Computed values

When Al2NP in P3m1 (-1% biaxial strain in the (0001) plane) is calculated with r²SCAN, the volume is 15 Å³ per atom.
When calcium hafnium zirconium antimonide (Ca2HfZrSb4) in P2/m is calculated with r²SCAN, the volume is 28 Å³ per atom.
When La2ScCu in P4mm is calculated with HSE06, the calculated band gap is 0.0 eV.
We ran r²SCAN on Cd3ZnO4 in Cmmm and found that its density is 7.820 g/cm³, its lattice constant a is 6.551 Å, its lattice constant b is 9.201 Å, its lattice constant c is 3.288 Å and its mean distance from the Cd site to its 6 nearest neighbours is 2.347 Å.
We ran PBEsol on B1 CdO and found that its density of states within about 0.2 eV of the Fermi level is 0.250 states/eV per atom, its mean Fermi velocity is 2.271 10⁵ m/s and its energy relative to the zinc blende structure is -66.84 meV/atom.
When hcp Al in P63/mmc (+1.6% [0001] uniaxial strain) is calculated with vdW-DF3-opt1 (remark: doubtful), the energy relative to the unstrained cell is 0.908 meV/atom.
We ran HSE06 on Ti3TaN in Pm-3m and found that its density of states within about 0.2 eV of the Fermi level is 0.353 states/eV per atom.
We ran r²SCAN on intermetallic TaTi2Ru3 in P4/mmm and found that its calculated band gap is 0.0 eV.